Crystal & Symmetry & Case & Theory & Formation energy [eV/atom] \\
\hline
monoclinic Ca$_2$Y$_3$Te$_6$ & C2/m & - & r2SCAN+rVV10 & -1.77 \\
rhombohedral Si$_{64}$O & R-3m & non-spin-polarized & r²SCAN & -0.04 \\
yavapaiite-type SrGe(PO$_4$)$_2$ & C2/m & - & r2SCAN+rVV10 & -2.60 \\
Ca2Zn3Ga5 & P-4m2 & - & r2SCAN+rVV10 & -0.43 \\